First-principles data

We ran r2SCAN meta-GGA on SnAgAu2 [No. 123] and found that its elastic stiffness coefficient c13 is 89.59 GPa, its elastic stiffness coefficient c33 is 168.5 GPa, its elastic stiffness coefficient c44 is 25.57 GPa and its Poisson's ratio (Voigt–Reuss–Hill average) is 0.401.
We ran HSEsol+SOC on Na3ClBr2 [No. 164] and found that its elastic stiffness coefficient c13 is 16.21 GPa, its elastic stiffness coefficient c33 is 37.83 GPa, its elastic stiffness coefficient c44 is 16.62 GPa, its Poisson's ratio (Voigt–Reuss–Hill average) is 0.255, its aggregate compressional wave velocity V_P is 3.740 km/s and its shear sound speed (polycrystalline) is 2.144 km/s.
We ran r2SCAN meta-GGA on Sr2OPo [No. 129] and found that its elastic stiffness coefficient c13 is 14.32 GPa, its elastic stiffness coefficient c33 is 82.25 GPa, its elastic stiffness coefficient c44 is 15.67 GPa and its Poisson's ratio (Voigt–Reuss–Hill average) is 0.293.
We ran r2SCAN meta-GGA on wurtsalt ZrZnN2 [No. 156] and found that its elastic stiffness coefficient c13 is 94.02 GPa, its elastic stiffness coefficient c33 is 362.3 GPa, its elastic stiffness coefficient c44 is 55.60 GPa, its Poisson's ratio (Voigt–Reuss–Hill average) is 0.300, its aggregate compressional wave velocity V_P is 7.069 km/s and its shear sound speed (polycrystalline) is 3.776 km/s.
We ran GGA-PBEsol on WMoCo8Al2 [P3m1] and found that its elastic stiffness coefficient c13 is 159.6 GPa, its elastic stiffness coefficient c33 is 431.5 GPa, its elastic stiffness coefficient c44 is 65.03 GPa, its largest atomic spin magnetic moment is 0.545 μ_B, its Poisson's ratio (Voigt–Reuss–Hill average) is 0.326 and its aggregate compressional wave velocity V_P is 6.287 km/s.
We ran WC on ordered Ba0.5Sr0.5In [No. 160] and found that its elastic stiffness coefficient c13 is 15.07 GPa, its elastic stiffness coefficient c33 is 23.59 GPa, its elastic stiffness coefficient c44 is 18.52 GPa, its Poisson's ratio (Voigt–Reuss–Hill average) is 0.274, its aggregate compressional wave velocity V_P is 2.733 km/s and its shear sound speed (polycrystalline) is 1.524 km/s.
When LuHBrI [No. 164] is calculated with r2SCAN+D3(BJ), the elastic stiffness coefficient c13 is 6.17 GPa, the elastic stiffness coefficient c33 is 31.67 GPa, the elastic stiffness coefficient c44 is 6.72 GPa and the Poisson's ratio (Voigt–Reuss–Hill average) is 0.248.
We ran GGA-PBEsol on BiCuO2 [No. 194] and found that its elastic stiffness coefficient c13 is 97.60 GPa, its elastic stiffness coefficient c33 is 202.4 GPa, its elastic stiffness coefficient c44 is 7.49 GPa, its median optical transition energy is 4.587 eV and its Poisson's ratio (Voigt–Reuss–Hill average) is 0.418.
We ran r2SCAN meta-GGA on RuGe2 [P4/mmm] and found that its elastic stiffness coefficient c13 is 75.39 GPa, its elastic stiffness coefficient c33 is 323.7 GPa, its elastic stiffness coefficient c44 is 62.73 GPa, its Poisson's ratio (Voigt–Reuss–Hill average) is 0.278, its aggregate compressional wave velocity V_P is 5.399 km/s and its shear sound speed (polycrystalline) is 2.995 km/s.
We ran vdW-DF2 on lead(II) tungstate [No. 141] and found that its elastic stiffness coefficient c13 is 45.18 GPa, its elastic stiffness coefficient c33 is 116.4 GPa, its elastic stiffness coefficient c44 is 14.37 GPa, its Poisson's ratio (Voigt–Reuss–Hill average) is 0.388, its aggregate compressional wave velocity V_P is 3.497 km/s and its shear sound speed (polycrystalline) is 1.497 km/s.
When PbTa2 [No. 139] is calculated with HSE06 hybrid DFT, the elastic stiffness coefficient c13 is 106.8 GPa, the elastic stiffness coefficient c33 is 267.0 GPa, the elastic stiffness coefficient c44 is 94.18 GPa, the Poisson's ratio (Voigt–Reuss–Hill average) is 0.279, the aggregate compressional wave velocity V_P is 4.170 km/s and the shear sound speed (polycrystalline) is 2.308 km/s.
We ran GGA-PBEsol on Ca2AsH [No. 129] and found that its elastic stiffness coefficient c13 is 18.05 GPa, its elastic stiffness coefficient c33 is 142.5 GPa, its elastic stiffness coefficient c44 is 31.19 GPa, its Poisson's ratio (Voigt–Reuss–Hill average) is 0.202, its aggregate compressional wave velocity V_P is 5.533 km/s and its shear sound speed (polycrystalline) is 3.381 km/s.